r²SCANh gives Ra2AcSbO6 in P-3m1 a theoretical band-gap energy of 3.36 eV. DD-r²SCANH with spin-orbit coupling gives tetragonal BaCu2S2 a theoretical band-gap energy of 1.56 eV. When BaCu2S2 (α, Pnma) is measured, the band gap is 2.3 eV. r²SCAN gives MgNi4P2 in P4_2/mnm a theoretical band-gap energy of 0.00 eV. r²SCAN gives Ir3As2P4 in P2_1/c a theoretical band-gap energy of 0.80 eV. HSE06 predicts that CeYb4O5 in I4/m has a theoretical band-gap energy of 0.00 eV. r²SCAN gives TlBaLaCuO5 in P4/nmm a theoretical band-gap energy of 0.62 eV. r²SCAN gives KZn4SbAs2 in P4/mmm a theoretical band-gap energy of 0.06 eV. HSE06 predicts that Tl2HfCl2F4 in I4/mmm has a theoretical band-gap energy of 4.81 eV. HSE06 predicts that RbTlH2 in Cmcm has a theoretical band-gap energy of 0.29 eV. HSE06 predicts that RbCH4(HF2) in Imm2 has a theoretical band-gap energy of 8.58 eV. HSE06 gives defect chalcopyrite ZnGa2Te4 in I-4 a theoretical band-gap energy of 1.80 eV. As measured, it has a band gap of 1.35 eV (defect chalcopyrite, 298 K, structure assignment uncertain). HSE06 predicts that RbF in Amm2 has a theoretical band-gap energy of 7.84 eV. Experimentally, RbF (NaCl structure, Fm-3m) has a band gap of 10.3 eV. HSE06 gives Ba2VO3F3 in Cm a theoretical band-gap energy of 4.46 eV. r²SCAN+rVV10 predicts that CsPbAs in Pmn21 has a theoretical band-gap energy of 0.37 eV. HSE06 gives CuCdI3 in P-3m1 a theoretical band-gap energy of 1.09 eV. HSE06 gives spinel Y2CdSe4 in Fd-3m a theoretical band-gap energy of 1.49 eV. r²SCAN gives NbReB in Pmma a theoretical band-gap energy of 0.00 eV. r²SCAN+U+rVV10 gives ZnFeCl4 in R-3m a theoretical band-gap energy of 2.55 eV. HSE06 predicts that Li3P7 in R3m has a theoretical band-gap energy of 2.62 eV. r²SCAN gives TaBeB in Pnma a theoretical band-gap energy of 0.00 eV. HSE06 predicts that ScTeCl in Pmmn has a theoretical band-gap energy of 1.09 eV. r²SCANh predicts that KMn4AsS3 in Amm2 has a theoretical band-gap energy of 2.30 eV. PBE gives Rb3AgCl2 in P-62m a theoretical band-gap energy of 0.96 eV. HSE06 gives LiCdCl3 in R-3m a theoretical band-gap energy of 4.15 eV.